DFT results

| Formula | System | Theory | Remark | Equilibrium charge state with E_F = E_VBM of Si₀.₅Ge₀.₅ [e] | Thermodynamically stable charge state at E_F = E_CBM in Si₀.₅Ge₀.₅ [e] |
|---|---|---|---|---|---|
| a Si dangling bond (backed by two Si and one Ge) with N in place of the Si near the interface of HfO2/SiO2 on Si0.5Ge0.5(001) strained to Si | 0.6 Å into the Si0.5Ge0.5 from interface 1, the upper (001) face of Si0.5Ge0.5 against SiO2 | HISS | one site in one model; shallow levels aren't counted | 0.00 | -1 |